Computed values

At the r2SCAN level, cubic Al1 Ir1 Li1 Ti1 [F4̄3m] shows a bulk modulus B0 of 153 GPa.
At the r²SCAN+rVV10 level, monoclinic Nb1 Se4 Zr1 [P2/m] shows a sliding barrier ΔE_slide of 3.09 meV/Å^2 and a sliding barrier ΔE_slide (larger value if there are two inequivalent gaps) of 3.09 meV/Å^2.
According to HSEsol, triclinic Cs7 Ge4 Hg4 Sr1 Te16 [P1] has a magnetization M of 0.00 Bohr magnetons per atom.
At the r2SCAN level, tetragonal Ni3 Pt4 [I4/mmm] shows a shear modulus of 101 GPa and an E-modulus of 266 GPa.